According to PET-MAD-S 1.6 (machine-learned potential), CV₂ (space group P3̄m1, no. 164) (uniaxial strain ε = +1.2% along [112̄0]) has an E(ε) − E(0) of 1.741 meV/atom and a uniaxial stress (tension positive) of 4.474 GPa.
According to PBEsol+D3(BJ), AlCdInSe₃Te (space group P1, no. 1) has an electron effective mass of 0.14 m0.
According to LDA+U, HgSSeZn (space group R3m, no. 160) (under biaxial strain of -1.5% in the (0001) plane) has a calculated Eg of 0.0 eV.
According to rSCAN, CsI₄Li₂Rb (space group Imm2, no. 44) (under biaxial strain of +1% in the (100) plane) has a calculated Eg of 4.3 eV.
According to DFT (PBEsol), K4ZnNiSe4 (space group C2/m) has a cell volume per atom of 26 Å^3/atom.
At the sX-LDA level, Mg₃O₄Zn (space group R3̄m, no. 166) (uniaxial strain ε = +1.6% along [11̄00]) shows a calculated Eg of 5.0 eV.
At the DFT (PBEsol) level, Cu2HgIn2Se3S2 (space group Cm) shows a lowest optical-branch frequency at the BZ center (negative for an imaginary mode) of 25.91 cm^-1.
According to DFT (PBEsol), scandium oxyfluoride (space group F4̄3m, no. 216) has a lowest optical-branch frequency at the BZ center (negative for an imaginary mode) of 262.9 cm^-1, a direction-averaged lattice contribution to the thermal conductivity at 300 K of 6.696 W m⁻¹ K⁻¹ and a directionally averaged lattice thermal conductivity at 300 K without isotope scattering of 6.696 W m⁻¹ K⁻¹.
At the BLYP level, AuPN2 (space group I-42d) (remark: without LO-TO splitting) shows a highest Γ-point phonon frequency of 975 cm^-1.
At the DFT (PBEsol) level, Ag₂CuTaTe₄ (space group P4̄2m, no. 111) (pressure: 3 GPa) (remark: without LO-TO splitting) shows a highest Γ-point phonon frequency of 218 cm^-1.
According to PET-OMat-S (machine-learned potential), CaMgS₂ (space group Cmcm, no. 63) has a ΔE relative to R3̄m of 55.96 meV/atom.
At the PET-MAD-S 1.6+D3(BJ) (machine-learned potential) level, Cd₄Hg₃S₆Se (space group R3m, no. 160) (pressure: 4 GPa) (remark: without LO-TO splitting) shows a highest Γ-point phonon frequency of 322 cm^-1.